SrHfSi3O9 (P-6c2), Gd incorporated on the Sr sublattice; r2SCAN with HSE06 band edges; classical activation barrier to radiationless hole capture at a centre of charge 0 5.49 eV